InGaZnO4 (amorphous), O atom (neighbours Zn at 1.98 Å (which has 4 O), In at 2.19 Å (6 O), In at 2.23 Å (5 O), In at 2.24 Å (6 O); 2.63 Å from the defect) at an O vacancy holding one H (charge +1; as H on metal; the missing O was bonded to 2 In and 2 Zn; nearest metals Zn at 1.9 Å, In at 2.0 Å, In at 2.4 Å, Zn at 2.5 Å and Zn at 3.8 Å) by r²SCAN ΔSCF (remark: not checked against measurements; a learned potential made the glass; without the cell's charged background, about 0.2 eV higher per unit of positive charge) -> core-level O 1s binding-energy shift (relative to its element's mean in the defect-free film) -0.13 eV